We ran transition-state theory on optB88-vdW//r2SCAN+rVV10 on tricarbonyl(trimethylenemethane)ruthenium adsorbed on a full inhibitor layer of butanethiol (bound by BuSH → C4H9* + S* + ½ H2; 2.7 per nm²) on bare W(110) (1.48 nm² cell, gas at 10 Pa) (remark: not checked against measurements; with estimated vibrations) and found that its log10 of the equilibrium fractional coverage by the intact molecule, ignoring reactions (250 °C) is -7.4.
When tetrakis(dimethylamido)hafnium adsorbed on a full inhibitor layer of pyrrole (bound by pyrrole → C4H4N* + ½ H2; 4.0 per nm²) on bare Cu(111) (1.48 nm² cell, gas at 10 Pa) is calculated with transition-state theory on optB88-vdW//r2SCAN+rVV10 (remark: not checked against measurements; with estimated vibrations), the log10 of the equilibrium fractional coverage by the intact molecule, ignoring reactions (250 °C) is -5.9.
We ran transition-state theory on r2SCAN+rVV10 on tetrakis(dimethylamido)hafnium adsorbed on a full inhibitor layer of 1,2,4-triazole (bound by triazole + OH* → C2H2N3* + H2O; 3.4 per nm²) on amorphous SiO2 with 4.1×10¹⁴ OH/cm² (1.45 nm² slab cell, gas phase at 10 Pa) (remark: not checked against measurements; one patch of a glass that a learned potential made; the slab has a lower form; with estimated vibrations) and found that its log10 of the equilibrium fractional coverage by the intact molecule, ignoring reactions (250 °C) is -8.2.
We ran transition-state theory on HSE06-D3(BJ)//r2SCAN+rVV10 on H2O adsorbed on a full inhibitor layer of ethanol (bound by EtOH + OH* → C2H5O* + H2O; 5.4 per nm²) on amorphous Al2O3 with 7.2×10¹⁴ OH/cm² (1.11 nm² slab cell, gas phase at 10 Pa) (remark: r2SCAN+rVV10 missed its lab check on layers' densities and losses; one patch of a glass that a learned potential made; the reference surface relaxed to a lower form; the slab has a lower form) and found that its log10 of the equilibrium fractional coverage by the intact molecule, ignoring reactions (250 °C) is -5.3.
When RuO4 adsorbed on a full inhibitor layer of bis(dimethylamino)dimethylsilane (bound by SiMe2(NMe2)2 → SiC6H17N2* + ½ H2; 1.9 per nm²), less one molecule per cell, on bare Ru(0001) (1.57 nm² cell, gas at 10 Pa) is calculated with transition-state theory on rev-vdW-DF2//r2SCAN+rVV10 (remark: not checked against measurements; with estimated vibrations), the log10 of the equilibrium fractional coverage by the intact molecule, ignoring reactions (250 °C) is 0.0.
When MoCl5 adsorbed on a full inhibitor layer of butylphosphonic acid (bound by BuPO3H2 + OH* → PC4H10O3* + H2O; 5.6 per nm²) on native copper oxide modeled as Cu2O(100) with 5.6 bridging OH nm⁻² (1.43 nm² slab cell, gas phase at 10 Pa) is calculated with transition-state theory on r2SCAN+rVV10 (remark: not checked against measurements; the adsorbed precursor is ionized, so this holds only at about one per cell; with estimated vibrations), the log10 of the equilibrium fractional coverage by the intact molecule, ignoring reactions (400 °C) is -7.2.
We ran transition-state theory on r2SCAN+rVV10 on HfCl4 adsorbed on clean TiN (100) facet (1.16 nm² slab cell, gas phase at 10 Pa) (remark: not checked against measurements) and found that its log10 of the equilibrium fractional coverage by the intact molecule, ignoring reactions (250 °C) is 0.0.
When HfCl4 adsorbed on a full inhibitor layer of 1,2,4-triazole (bound by triazole + NH2* → C2H2N3* + NH3; 3.4 per nm²) on a-Si3N4 slab terminated by NH2 (4.3 nm⁻²) and NH (4.3 nm⁻²) (1.16 nm² slab cell, gas phase at 10 Pa) is calculated with transition-state theory on HSE06-D3(BJ)//r2SCAN+rVV10 (remark: not checked against measurements; one patch of a glass that a learned potential made; the slab has a lower form; with estimated vibrations), the log10 of the equilibrium fractional coverage by the intact molecule, ignoring reactions (250 °C) is 0.0.
We ran transition-state theory on r2SCAN+rVV10 on tetrakis(dimethylamido)hafnium adsorbed on a full inhibitor layer of (dimethylamino)trimethylsilane (bound by SiMe3(NMe2) + H* → SiC3H9* + C2H7N; 3.4 per nm²), less one molecule per cell, on amorphous TiO2 with 4.1 OH per nm² (1.46 nm² cell, gas at 10 Pa) (remark: not checked against measurements; one patch of a glass that a learned potential made; with estimated vibrations) and found that its log10 of the equilibrium fractional coverage by the intact molecule, ignoring reactions (250 °C) is -6.9.
We ran transition-state theory on HSE06-D3(BJ)//r2SCAN+rVV10 on pivalic acid adsorbed on amorphous HfO2 with 6.7×10¹⁴ OH/cm² (1.19 nm² slab cell, gas phase at 10 Pa) (remark: not checked against measurements; one patch of a glass that a learned potential made) and found that its log10 of the equilibrium fractional coverage by the intact molecule, ignoring reactions (250 °C) is 0.0.
When PH3 adsorbed on clean p(2×2)-reconstructed Si0.5Ge0.5(100) surface with asymmetric dimers (1.22 nm² slab cell, gas phase at 10 Pa) is calculated with transition-state theory on optB88-vdW//r2SCAN+rVV10 (remark: not checked against measurements; one random arrangement of the alloy), the log10 of the equilibrium fractional coverage by the intact molecule, ignoring reactions (250 °C) is -2.0.
When MoO2Cl2 adsorbed on a full inhibitor layer of butanethiol (bound by BuSH + OH* → C4H9S* + H2O; 4.1 per nm²), less one molecule per cell, on OH-terminated a-WO3 (4.1 OH/nm²) as a model for tungsten native oxide (1.46 nm² slab cell, gas phase at 10 Pa) is calculated with transition-state theory on ωB97M-V//r2SCAN+rVV10 (remark: not checked against measurements; one patch of a glass that a learned potential made; with estimated vibrations), the log10 of the equilibrium fractional coverage by the intact molecule, ignoring reactions (400 °C) is -7.5.
We ran transition-state theory on rev-vdW-DF2//r2SCAN+rVV10 on bis(tert-butylimido)bis(dimethylamido)molybdenum adsorbed on a full inhibitor layer of acetylacetone (enol) (bound by Hacac → C5H7O2* + ½ H2; 3.3 per nm²) on clean (110) surface of molybdenum (1.54 nm² slab cell, gas phase at 10 Pa) (remark: not checked against measurements; with estimated vibrations) and found that its log10 of the equilibrium fractional coverage by the intact molecule, ignoring reactions (250 °C) is -10.5.
When ethanol adsorbed on bare Co(0001) (0.84 nm² cell, gas at 10 Pa) is calculated with transition-state theory on optB88-vdW//r2SCAN+rVV10 (remark: not checked against measurements), the log10 of the equilibrium fractional coverage by the intact molecule, ignoring reactions (250 °C) is -5.9.
When tricarbonyl(trimethylenemethane)ruthenium adsorbed on a full inhibitor layer of 3-hexyne (bound by hexyne + H* → C6H11*; 3.0 per nm²), less one molecule per cell, on hydroxylated monoclinic ZrO2(-111), with 4.5 bridging OH per nm² (1.33 nm² cell, gas at 10 Pa) is calculated with transition-state theory on rev-vdW-DF2//r2SCAN+rVV10 (remark: not checked against measurements; the reference layer relaxed to a lower form; with estimated vibrations), the log10 of the equilibrium fractional coverage by the intact molecule, ignoring reactions (250 °C) is -10.9.
When tetrakis(dimethylamido)molybdenum adsorbed on AlN(0001) with 3/4 ML NH2 and 1/4 ML NH3 on the top-layer Al atoms (1.00 nm² slab cell, gas phase at 10 Pa) is calculated with transition-state theory on rev-vdW-DF2//r2SCAN+rVV10 (remark: not checked against measurements; the polar slab has an unscreened field), the log10 of the equilibrium fractional coverage by the intact molecule, ignoring reactions (250 °C) is -8.8.
We ran transition-state theory on optB88-vdW//r2SCAN+rVV10 on dicarbonyl(cyclopentadienyl)(ethyl)ruthenium adsorbed on H-capped silicon (100)-(2×1) surface, one H on each atom of the dimers (1.18 nm² slab cell, gas phase at 10 Pa) (remark: not checked against measurements) and found that its log10 of the equilibrium fractional coverage by the intact molecule, ignoring reactions (250 °C) is -7.8.